[rev-vdW-DF2] H-H bond scission in adsorbed H2 to give 2 H* on Mo(321) precovered by 7.2 C nm⁻², 1.11 nm² cell (remark: this method missed its lab check on clean surfaces' barriers; the surface itself rearranges): activation energy from the adsorbed reactant = 0.08 eV, reverse reaction barrier with respect to separately adsorbed products = 0.81 eV, TS energy vs. gas-phase reactant = -0.42 eV
[r2SCAN+rVV10//rev-vdW-DF2] elementary step AlHCl2* + * → AlCl2* + H* on Ru(0001) (remark: the same calculation in rev-vdW-DF2 missed its lab check): activation energy from the adsorbed reactant = 0.09 eV, TS energy vs. gas-phase reactant = -3.26 eV